Calculations on AgZnVO4 (I-4) with HSE yield a calculated Eg^dir of 4.048 eV.